Simulation summary

Task: estimate the HSE result for a Va_Te^{0} center (site 1 of 4) in monoclinic SnGe6Se3Te4 (Cm, No. 8) (42-atom host supercell).
Answer: calculated widest gap near the Fermi level 0.239 eV and calculated gap between filled and empty levels 0.239 eV